Simulation summary

r2SCAN+U predicts that AcCrO3 (Pm-3m) has an E_form of -3.2 eV/atom. r2SCAN meta-GGA gives orthorhombic MnP an E_form of -0.6 eV/atom. In experiments on MnP (Pnma), the formation enthalpy is -0.585 eV/atom (298 K). r2SCAN meta-GGA predicts that Mn6NiZnSn (P3m1) has an E_form of -0.1 eV/atom. r2SCAN meta-GGA gives K6MoPO6F5 (P3m1) an E_form of -2.6 eV/atom. r2SCAN meta-GGA gives wurtzite LiBr (P63mc) an E_form of -1.7 eV/atom. As measured, LiBr (NaCl type, Fm-3m) has a formation enthalpy of -83.9 kcal/mol (298 K). r2SCAN meta-GGA gives Mn2IrTe (P4/nmm) an E_form of -0.4 eV/atom. r2SCAN meta-GGA predicts that BaLa2ZnO5 (I4/mcm) has an E_form of -3.1 eV/atom. r2SCAN meta-GGA predicts that ThOs3P2 (P6/mmm) has an E_form of -0.5 eV/atom.